formula  symmetry  theory  remark  bulk modulus [GPa]
trigonal In₃Cu₂Co₂Sb₃  #156  DFT-HSE06  -  84
cubic Cr₄AgZnS₈  #216  PET-OMat-S (machine-learned potential)  -  82
tetragonal CoCuAl₃  #107  PET-OMat-S (machine-learned potential)  doubtful: it relaxed to a cell whose proportions differ from the given one's by over 8%  125
NdIrSb  I41md  SevenNet-l3i5 (machine-learned potential)  -  99